First-principles data

SCAN run on Bi2Se2ClI (P3m1), Te substituting for I, 1 in 4 finished: cell spin magnetic moment = 1 μB, max. atomic spin moment m_s = 0.280 μB
r2SCAN run on InAl6P4As3 (R3m), neutral P vacancy (site 1 of 4), 42-atom cell finished: cell spin magnetic moment = 1 μB, max. atomic spin moment m_s = 0.101 μB
BLYP run on 3R beta-CuCNS (R3m), Cd substituting for Cu, 25% Cd (remark: doubtful) finished: cell spin magnetic moment = 0.176 μB, max. atomic spin moment m_s = 0.044 μB
PBEsol run on Sr2TlSbO6 (#148), neutral vacant strontium site (Va_Sr), 30-atom cell finished: cell spin magnetic moment = 1.977 μB, max. atomic spin moment m_s = 0.261 μB
HSEsol run on BaCu4O4 (P4/nbm), La substituting for Ba, 1 in 4 finished: cell spin magnetic moment = 7 μB, max. atomic spin moment m_s = 0.443 μB
PBEsol+D3(BJ) run on RbSbS2 (#2), arsenic incorporated on the sulfur sublattice (As_S) (site 3 of 4), 1 in 16 finished: cell spin magnetic moment = 1 μB, max. atomic spin moment m_s = 0.242 μB
r2SCAN+D3(BJ) run on Ba3LaRu2O9 (P63/mmc), neutral Ru-on-Ba antisite (9-fold site), 30-atom cell finished: cell spin magnetic moment = 8 μB, max. atomic spin moment m_s = 1.564 μB
r2SCAN+rVV10 run on rhombohedral InSe, platinum incorporated on the indium sublattice (Pt_In) (site 2 of 2), 1 in 14 finished: cell spin magnetic moment = 1 μB, max. atomic spin moment m_s = 0.363 μB
r2SCAN+rVV10 run on BiCrS3 (#2), titanium incorporated on the bismuth sublattice (Ti_Bi), 1 in 6 finished: cell spin magnetic moment = 19 μB, max. atomic spin moment m_s = 2.995 μB
BLYP run on K2Te5 (#12), antimony incorporated on the tellurium sublattice (Sb_Te) (4-fold site), 1 in 20 (remark: doubtful) finished: cell spin magnetic moment = 0.011 μB, max. atomic spin moment m_s = 0.001 μB
PBEsol run on Sr6N2BiSb (Fm-3m), neutral N vacancy, 30-atom cell (remark: doubtful) finished: cell spin magnetic moment = 0.178 μB, max. atomic spin moment m_s = 0.004 μB
r2SCAN+rVV10 run on wadsleyite (Mg2SiO4) (Imma), Cd substituting for Si, 1 in 8 (remark: doubtful: the cell isn't fully relaxed) finished: cell spin magnetic moment = 2 μB, max. atomic spin moment m_s = 0.452 μB
PBEsol run on CuSiO3 (#51), palladium incorporated on the copper sublattice (Pd_Cu), 1 in 6 (remark: not the ground state; doubtful: the run may have ended in a false, metastable or unconverged electronic or spin state) finished: cell spin magnetic moment = 1.031 μB
HSE06 run on In2Al6AsSb7 (#156), neutral vacant antimony site (Va_Sb) (site 5 of 7), 48-atom cell (remark: doubtful) finished: cell spin magnetic moment = 1 μB, max. atomic spin moment m_s = 0.074 μB
rev-vdW-DF2 run on Al4CO4 (#36), bromine incorporated on the carbon sublattice (Br_C), 1 in 6 finished: cell spin magnetic moment = 1 μB, max. atomic spin moment m_s = 0.139 μB
PBEsol run on In6AlP4As3 (#8), neutral vacant indium site (Va_In) (site 5 of 6), 42-atom cell (remark: doubtful: the moment doesn't fit the electron count, so bands are partly filled on this k-mesh) finished: cell spin magnetic moment = 0.671 μB, max. atomic spin moment m_s = 0.131 μB
PBEsol run on Ca4AsBiO (#107), hydrogen incorporated on the oxygen sublattice (H_O), 1 in 5 (remark: doubtful: the moment doesn't fit the electron count, so bands are partly filled on this k-mesh) finished: cell spin magnetic moment = 0.852 μB, max. atomic spin moment m_s = 0.069 μB
BEEF-vdW run on YCuS2 (#62), arsenic incorporated on the sulfur sublattice (As_S) (4-fold site), 1 in 16 (remark: doubtful: the moment doesn't fit the electron count, so bands are partly filled on this k-mesh) finished: cell spin magnetic moment = 0.780 μB, max. atomic spin moment m_s = 0.179 μB
LAK run on Cd2GeAs4 (#62), molybdenum incorporated on the cadmium sublattice (Mo_Cd), 1 in 8 finished: cell spin magnetic moment = 2 μB, max. atomic spin moment m_s = 1.771 μB
r2SCAN+rVV10 run on β-Si3N4, niobium incorporated on the silicon sublattice (Nb_Si), 1 in 18 finished: cell spin magnetic moment = 1 μB, max. atomic spin moment m_s = 0.684 μB
r2SCAN+D3(BJ) run on ScSi2NbO8 (I-4), neutral Nb vacancy, 48-atom cell finished: cell spin magnetic moment = 5 μB, max. atomic spin moment m_s = 0.814 μB
PBEsol run on AlFe9Si6 (C2/m), far pair (remark: doubtful) finished: cell spin magnetic moment = 19.8 μB, E(pair) − E(isolated defects) = -0.040 eV
r2SCAN+rVV10 run on CuAl7 (P4/mmm), Mn substituting for Cu, 1 in 8 (remark: doubtful) finished: cell spin magnetic moment = 3.158 μB
LDA run on zincblende MgSe, chromium incorporated on the magnesium sublattice (Cr_Mg), 12.5% Cr finished: cell spin magnetic moment = 4 μB, max. atomic spin moment m_s = 3.247 μB
PBEsol+SOC run on LiSr2CuO4 (#123), magnesium incorporated on the lithium sublattice (Mg_Li), 1 in 4 (remark: doubtful) finished: cell spin magnetic moment = 0.241 μB, max. atomic spin moment m_s = 0.063 μB, largest absolute orbital contribution to an atom's magnetic moment = 0.013 μB
r2SCAN+D3(BJ) run on BaH4O2Br2 (#15), nitrogen incorporated on the oxygen sublattice (N_O), 1 in 16 finished: cell spin magnetic moment = 1 μB
r2SCAN run on YAlGeO5 (#55), nitrogen incorporated on the oxygen sublattice (N_O) (next to 2 Ge), 1 in 20 finished: cell spin magnetic moment = 1 μB, max. atomic spin moment m_s = 0.638 μB
r2SCAN run on cubic perovskite SrSiO3, iridium incorporated on the strontium sublattice (Ir_Sr), 1 in 8 finished: cell spin magnetic moment = 3 μB, max. atomic spin moment m_s = 2.380 μB
r2SCAN run on ZnSiPAs (#24), germanium incorporated on the arsenic sublattice (Ge_As), 1 in 8 (remark: doubtful) finished: cell spin magnetic moment = 0.185 μB, max. atomic spin moment m_s = 0.044 μB
PBEsol run on B1 PbTe, hafnium incorporated on the lead sublattice (Hf_Pb), 1 in 16 (remark: doubtful: the moment doesn't fit the electron count, so bands are partly filled on this k-mesh) finished: cell spin magnetic moment = 0.750 μB, max. atomic spin moment m_s = 0.110 μB
PBEsol run on ZnCrAlS4 (#74), gallium incorporated on the aluminum sublattice (Ga_Al), 1 in 4 finished: cell spin magnetic moment = 12 μB, max. atomic spin moment m_s = 2.719 μB
TASK run on Al4PAs3 (P-4m2), Ge substituting for P, 1 in 4 (remark: doubtful) finished: cell spin magnetic moment = 0.333 μB, max. atomic spin moment m_s = 0.050 μB